B1WC run on BeHg4Se5 (I-4), biaxially strained by +0.8% in the (100) plane (remark: doubtful: the gap is so narrow that the bands may be crossed or inverted) finished: theoretical VBM–CBM gap = 0.09 eV
GGA-PBEsol run on CdBr2, sheet, -1% uniaxial strain in its plane, at right angles to a shortest lattice vector finished: lowest ω_opt(Γ) (< 0 if imaginary) = 74.97 cm⁻¹
PET-MAD-S 1.6 (machine-learned potential) run on TaNb2MoC4 (P1), chemically ordered, Cm (remark: doubtful: the cells may differ in a second way, such as a distortion that only some of them made, so their differences needn't come from the stated change) finished: total-energy difference E − E(ordered C2/m) = -5.019 meV atom⁻¹
GGA-PBEsol run on CoNi3GeSi3 (R3), biaxially strained by +1.5% in the (0001) plane finished: V/N = 11.5 Å³ per atom